Calculated properties

Task: estimate the r²SCAN+rVV10//rev-vdW-DF2 result for CN adsorbed on Ni/Si-terminated NiSi(010) (axes b < a < c) (remark: the same calculation in rev-vdW-DF2 missed its lab check).
Answer: energy of formation from CH4(g), NH3(g) and H2(g) 2.22 eV

Q: What does RPBE//rev-vdW-DF2 give for Ni(CH3CH(CH3)NC(CH3)NC(CH3)CH3)(iPr-amd) adsorbed on Al/Ni-terminated NiAl(110) (iPr-amd: N,N'-diisopropylacetamidinate) (remark: the same calculation in rev-vdW-DF2 missed its lab check; some starts fell apart, so it may be short-lived)?
A: The ΔE_form (ref. Ni(s), CH4(g), NH3(g), H2(g)) is 19.80 eV.

Task: estimate the optB88-vdW//rev-vdW-DF2 result for Ru* on Ru(0001) in the presence of 5.9 preadsorbed P* per nm² (1.02 nm² cell) (remark: the same calculation in rev-vdW-DF2 missed its lab check on clean surfaces; the surface itself rearranges).
Answer: formation energy, Ru(s) reference 0.41 eV and ΔE_ads relative to the clean surface (positive = weaker adsorption) -0.85 eV

Q: What does r²SCAN+rVV10//rev-vdW-DF2 give for C2H5* on Al-terminated Al3Ta(110) (remark: the same calculation in rev-vdW-DF2 missed its lab check)?
A: The reaction energy of formation from gaseous CH4 and gaseous H2 is 1.18 eV.

Task: estimate the DD-PBE0 result for interstitial F in a non-crystalline In-Ga-Zn mixed oxide (In:Ga:Zn = 10:1:1 by moles of metal) (at a site where it rests at charge -1 as a fluoride ion, with F bonded to In at 2.14 Å, In at 2.52 Å, In at 2.54 Å, Fermi level at the conduction band minimum, against ½F2) (remark: a learned potential made the glass; not checked against measurements; one site in one model).
Answer: defect formation energy, q = -1 -3.43 eV

Task: estimate the optB88-vdW//rev-vdW-DF2 result for RhI2 on Rh(111) (remark: the same calculation in rev-vdW-DF2 missed its lab check).
Answer: formation energy with Rh(s), HI(g) and H2(g) as reference states -3.29 eV

Task: estimate the optB88-vdW//rev-vdW-DF2 result for COOH adsorbate on Ru/Si-terminated RuSi(110) in the CsCl structure (remark: the same calculation in rev-vdW-DF2 missed its lab check).
Answer: energy of formation from H2O(g), CH4(g) and H2(g) 1.37 eV

Task: estimate the optB88-vdW//rev-vdW-DF2 result for SiHF2* on Si-terminated CoSi2(111) (remark: the same calculation in rev-vdW-DF2 missed its lab check).
Answer: energy of formation from HF(g), SiH4(g) and H2(g) -3.39 eV